CoZnO$_2$ in Cm, -3% biaxial strain in (001), no Poisson relaxation by PBEsol (remark: doubtful) => density of states within about 0.4 eV of the Fermi level 0.501 states/eV per atom, energy relative to the unstrained cell 16.97 meV/atom